Computed values

a mean-field microkinetic model on r²SCAN+rVV10//rev-vdW-DF2 (worse than guessing on published processes) predicts that ABC-type thermal ALD of Ru on Ru(0001) (A = Ru3(CO)12, B = CH3CH2I, C = H2) (doses: 10 Pa for 2 s then 100 Pa for 10 s then 100 Pa for 10 s, with 5 s purges) (remark: this model missed its lab check; the model has no sink for the precursor's carbon, so any that stays limits growth; unlimited, CVD-like growth from an endless supply of gas, with solid C favoured) has a net growth per cycle (GPC) of Ru at 200 °C of 81 atoms/nm², a net growth per cycle (GPC) of Ru at 300 °C of 20000 atoms/nm² and a net growth per cycle (GPC) of Ru at 400 °C of 220000 atoms/nm².
a mean-field microkinetic model on RPBE//rev-vdW-DF2 (worse than guessing on published processes) gives thermal ALD of RuSi on Ru/Si-terminated CsCl-type RuSi(110) from Ru(acac)2(CO)2, then SiH4, then H2 (doses: 10 Pa for 2 s then 100 Pa for 10 s then 100 Pa for 10 s, with 5 s purges, acac: acetylacetonate) (remark: this model missed its lab check; the model has no sink for the precursor's carbon, so any that stays limits growth; saturation is unsure, as dense layers rebuild the surface; no growth of RuSi; that may be false, as this functional puts deposition too far uphill) a net growth per cycle (GPC) of Ru at 400 °C of 0.00 atoms/nm² and a net growth per cycle (GPC) of Si at 400 °C of 0.00 atoms/nm².